Simulation summary

At the HSE level, NaBa4Sb3 (space group Pnma) shows a calculated bandgap of 0.91 eV.

At the HSEsol level, CsNaTe (space group P4/nmm) shows a calculated bandgap of 2.83 eV.

At the HSE level, Pb7EuTh8Cl48 (space group P-3) shows a calculated bandgap of 2.84 eV.

At the HSE level, Ag2HgGeTeSe3 (space group Cm) shows a calculated bandgap of 0.39 eV.